Computed values

[optB88-vdW//rev-vdW-DF2] SiHCl3(ads) → SiCl3(ads) + H(ads) on the Rh(100) surface (remark: the same calculation in rev-vdW-DF2 missed its lab check; it probably has a faster way to split; the saddle is mainly another motion than the bond's breaking): activation energy (Ea) relative to the adsorbed reactant state = 0.12 eV, Ea,app (from the gas-phase reactant) = -0.58 eV